Computed values

calcium nickel germanide (CaNi$_{4}$Ge$_{2}$) (space group P4$_{2}$/mnm, #136)
functional: r²SCAN
interband contribution to ε$_{2}$ at 0.5 eV: 67
interband contribution to ε$_{2}$ at 0.75 eV: 42
interband contribution to ε$_{2}$ at 1 eV: 35
interband contribution to ε$_{2}$ at 1.25 eV: 38
interband contribution to ε$_{2}$ at 1.5 eV: 29
interband contribution to ε$_{2}$ at 2 eV: 16

LaGaAl$_{2}$ intermetallic (space group Ama2, #40)
functional: r²SCAN
interband contribution to ε$_{2}$ at 0.5 eV: 37
interband contribution to ε$_{2}$ at 0.75 eV: 35
interband contribution to ε$_{2}$ at 1 eV: 40
interband contribution to ε$_{2}$ at 1.25 eV: 38
interband contribution to ε$_{2}$ at 1.5 eV: 42
interband contribution to ε$_{2}$ at 2 eV: 27